Calculated properties

Within G₀W₀@PBE, Ag2 K1 S4 Sb1 [I-42m] (on the r2SCAN+rVV10 structure) is found to have a computed band gap of 1.36 eV.
Within HSE06 hybrid DFT, Ba2 Co1 O6 Sb1 [C2/m] is found to have a computed band gap of 2.63 eV.